tetragonal TiNbO$_{4}$ (space group I$\bar{4}$m2) by GGA-PBE → volume per atom 12.6 Å3/atom
LaNi2Ge2 (space group I4/mmm), (100) surface, 4.2 Å film by DFT-LDA → workfunction 4.15 eV
HfMoAs4 (space group Cm), Zn substituting for As (next to 3 As, 2 Hf and 3 Mo), 1 in 24 by GGA-PBEsol → unit-cell edge length a 9.367 Å, b 3.350 Å, lattice parameter c 7.813 Å, average distance from the impurity site to the 8 nearest atoms 2.913 Å, volumetric strain based on volume per atom -0.089 %
rhombohedral Si$_{2}$CGe (space group R3m), neutral C antisite on the Ge site (C$_\text{Ge}$), 28 atoms per supercell, pure elements as reference by GGA-PBE → formation energy 4.20 eV
Al2NP (space group R3m), (11-20) surface, 6.9 Å film by GGA-PBE → VBM depth below vacuum 5.25 eV
monoclinic Ga$_{2}$AlPAs$_{2}$ (space group Cm) by r2SCAN meta-GGA → computed smallest direct gap 1.818 eV
BN, neutral B vacancy in a sheet, under +1.6% of biaxial strain in its plane, 32-atom cell by optB88-vdW → conduction band minimum below the vacuum level 6.05 eV
monoclinic GaAlSe$_{3}$ (space group Cm) by HSE06@PBE → computed band gap 1.37 eV